DFT results

Q: What does DFT-r2SCAN give for YHf2GaN (space group Cmcm)?
A: The enthalpy of formation is -1.01 eV per atom.

Q: What does DFT-r2SCAN give for a (100)-oriented LiCr4N5 surface (space group I4/m)?
A: The surface formation energy is 1.59 J/m^2.

Q: What does r²SCANh give for SrGe(PO4)2 (space group C2/m)?
A: The enthalpy of formation is -2.58 eV per atom.

Q: What does DFT-r2SCAN give for a (10-10)-oriented Co2Ge3 surface (space group P-3m1)?
A: The vacuum work function is 4.62 eV.